Calculated properties

Within HSE06 hybrid DFT, Cs2BaSrSb2 (cesium barium strontium antimonide) (space group P4/nmm) is found to have a computed lowest direct bandgap of 1.71 eV.